| Compound | Space group | Case | Theory | Remark | Result |
|---|---|---|---|---|---|
| InGaZnO₄ | P2/m | osmium-on-gallium substitution (Os(Ga)), Ga and Zn ordered in rows, charge +2, spin 1/2, about Cs symmetry, nucleus: Os with 5 O at 1.82 to 2.06 Å, part of the defect and with the most spin | hybrid DFT (HSE06) | transition-metal guests' couplings missed their lab check; the orbital term is left out, and may be large; the isotropic part lacks core polarization; in a test radical the isotropic part was over 25% off the all-electron value | axial ¹⁸⁹Os hyperfine coupling b (A∥ = a + 2b) -83.4 MHz |
| bare, unpassivated (110) InP | - | C atom (bonded to 3 H and C) of intact adsorbed EtSH, adsorption density 0.68 nm⁻² | PBEsol ΔSCF on r2SCAN+rVV10 geometries | its lab check passed, but had no case like this | core-level C 1s binding energy (from the vacuum level of the adsorbate-free surface, calibrated to one measured line) 290.23 eV |
| otherwise adsorbate-free GaAs(110) surface | - | reaction CH3* + H* → CH4(g) (recombinative desorption) at two top atoms that surface each other across a trough (Ga-CH3 and As-H), lateral cell area of 1.35 nm² | transition-state theory on RPBE//r2SCAN+rVV10 | r2SCAN+rVV10 missed its lab check on barriers | log10 of the rate constant of crossing the barrier in s⁻¹ (400 °C) 4.0; log10 of the rate constant of crossing the barrier in s⁻¹ (550 °C) 5.6; log10 of the rate constant of crossing the barrier in s⁻¹ (700 °C) 6.7 |
| bare (111)-oriented silver surface | - | ordered monolayer of the thiol C12H10S (R-SH → RS* + ½ H2, R = biphenyl-4-yl), 4.63 × 10¹⁴ molecules/cm², 2 per cell | r2SCAN+rVV10 on rev-vdW-DF2 geometries | this kind of calculation missed its lab check; without the metal adatoms that real thiolates bind; such changes were mostly too negative | change in work function on coating -0.61 eV |
| vacant O site near the boundary between non-crystalline HfO₂ and non-crystalline InGaZnO₄ | - | 3.7 Å deep in a-HfO₂ from interface 1, bonded to 4 Hf, for EF at the valence band edge of a-InGaZnO₄ and O₂ molecules as the reservoir | DFT (r2SCAN) | one site in one model; a lower structure may be missing; not checked against measurements | formation energy (charge +2) -1.33 eV |
| Al(CH3) adsorbed on Ru(10-15) | - | - | RPBE//rev-vdW-DF2 | the same calculation in rev-vdW-DF2 missed its lab check | formation energy (against Al(s), CH4(g) and H2(g)) -1.24 eV |
| isolated system of one neutral silver atom and one neutral indium atom | - | lowest-energy state found, zero impact parameter, as a function of c.m. collision energy | scalar-relativistic r2SCAN | not checked against measurements | distance of closest approach (at 1000 eV) 0.713 Å; distance of closest approach (at 3000 eV) 0.515 Å |
| gaseous Rh(CO)2⁻ | - | singlet, anion of: dicarbonylrhodium | ωB97X-D3(BJ) | - | zero-point energy 0.409 eV; lowest harmonic wavenumber 74 cm-1; highest harmonic wavenumber 1987 cm-1 |